{"compound": "MoO2F2", "space_group": "R3c", "method": "evGW0 from r²SCAN", "smallest direct gap from eigenvalue self-consistent GW0 [eV]": 6.49}
{"compound": "KSrTiTaO6", "space_group": "Cm", "method": "evGW0 from r²SCAN", "smallest direct gap from eigenvalue self-consistent GW0 [eV]": 4.33}
{"compound": "NaGaTe2", "space_group": "Pna21", "method": "evGW0 from r²SCAN", "smallest direct gap from eigenvalue self-consistent GW0 [eV]": 2.98}
{"compound": "Sn3GeO8", "space_group": "Immm", "method": "evGW0 from r²SCAN", "smallest direct gap from eigenvalue self-consistent GW0 [eV]": 3.56}